Calculated properties

Within PBEsol, HgSiSe (space group P3m1) (1 GPa) is found to have a calculated band gap of 0.00 eV.
ZnAl₄As₄S (space group R3m) (biaxially strained by -2.4% in the (0001) plane) was studied in HSE06, where its calculated band gap equals 1.88 eV.
Within TASK, Pb₂FeWO₆ (space group Fm-3m) is found to have a calculated band gap of 0.00 eV.
Within M11-L, Ca₃YPt₄ (space group I4/mmm) (under uniaxial strain of +1.5% in the [001] direction) is found to have a calculated band gap of 0.00 eV.
Mo₃Ru₃Ga₂ (space group R3m) (biaxially strained by +3% in the (0001) plane) was studied in HSE06, where its calculated band gap equals 0.00 eV.
Within rev-vdW-DF2, ScGa₂BN₄ (space group R3m) is found to have a calculated band gap of 2.34 eV.
In4AgAl3 (space group P4/mmm) was studied in HSE06, where its calculated band gap equals 0.00 eV.
K2Zr2O5 (space group C2/m) was studied in TPSS, where its calculated band gap equals 4.12 eV.
Within HSE06, SrLiSb (space group P63/mmc) is found to have a calculated band gap of 1.37 eV.
FeGaO3 (space group P63/mmc) (spins parallel) was studied in HSE06, where its calculated band gap equals 3.13 eV. Measurements on FeGaO3 (Pna21) find a band gap of 2.7 eV (approximate value, photocatalyst sample).
LiSnCl₃ (lithium trichlorostannate) (space group Pm) was studied in RS-DDH, where its calculated band gap equals 5.13 eV.
C₇H₇NO₃Te (space group P-1) was studied in HSE06+D3, where its calculated band gap equals 2.63 eV.
Al₃CoNi (space group P3m1) (at the lattice parameters of Al₃NiPt) was studied in HSE06, where its calculated band gap equals 0.00 eV.
Cu2HgSiSe4 (space group I-42m) was studied in r2SCAN0, where its calculated band gap equals 1.90 eV.
MgSn₂Cl₆ (space group C2/m) was studied in GLLB-SC, where its calculated band gap equals 4.82 eV.
Within PBEsol, GdCoPbSi2 (space group C2) is found to have a calculated band gap of 0.00 eV.